Pb₃CdS₂Se₂ [Pmm2] / HISS (remark: doubtful) / orientationally averaged effective hole mass (harmonic average) 0.126 mₑ
ordered BaS₀.₂Se₀.₈ [Immm] / r²SCAN / orientationally averaged effective hole mass (harmonic average) 0.553 mₑ / modulus of rigidity (Hill average) 23.45 GPa / VRH-averaged elastic modulus E 58.81 GPa / ν (Hill average) 0.254 / polycrystalline longitudinal elastic wave velocity v_l 3.858 km/s
LiGaSSe [I212121] / r²SCAN / orientationally averaged effective hole mass (harmonic average) 0.576 mₑ
Ga₂SiS [I-42d] / TM (remark: doubtful) / orientationally averaged effective hole mass (harmonic average) 0.521 mₑ
TiAl₂BaO₆ [R-3] / GGA-PBEsol (remark: doubtful) / orientationally averaged effective hole mass (harmonic average) 1.922 mₑ
Mg₂Ca₄Sb₃As [Cm] / mBEEF / orientationally averaged effective hole mass (harmonic average) 0.407 mₑ
Si₂AsN₃ [P2₁] / rev-vdW-DF2 / orientationally averaged effective hole mass (harmonic average) 0.771 mₑ
ordered Mg₀.₅Zn₀.₅Se [R3m] / MGGAC / orientationally averaged effective hole mass (harmonic average) 0.459 mₑ
CsSnSb [P3m1] / GGA-PBEsol / orientationally averaged effective hole mass (harmonic average) 0.173 mₑ / modulus of rigidity (Hill average) 12.31 GPa / VRH-averaged elastic modulus E 31.39 GPa / elastic stiffness constant C11 45.76 GPa / elastic stiffness constant C12 14.39 GPa
ScYAs₂O₈ [I-4m2] / mBJ / orientationally averaged effective hole mass (harmonic average) 3.422 mₑ
In₂ScYN₄ [R-3m] / MVS / orientationally averaged effective hole mass (harmonic average) 0.642 mₑ
NbCoSi [F-43m] / MS2 / orientationally averaged effective hole mass (harmonic average) 0.579 mₑ
GaAl2BSb4 [Pm] / HSE / orientationally averaged effective hole mass (harmonic average) 0.158 mₑ / formation energy referenced to the Pmm2 phases of GaAl₃Sb₄ and GaB₃Sb₄ 63.70 meV per atom
Mg3Cd2ZnS6 [P3m1] / LMBJ / orientationally averaged effective hole mass (harmonic average) 0.872 mₑ
PbGe₄SSe₄ [R3m] / GGA-PBEsol (remark: doubtful: the gap is so narrow that the bands may be inverted) / orientationally averaged effective hole mass (harmonic average) 0.189 mₑ
SnCa₄Te₅ [I4/mmm] / TASK / orientationally averaged effective hole mass (harmonic average) 0.114 mₑ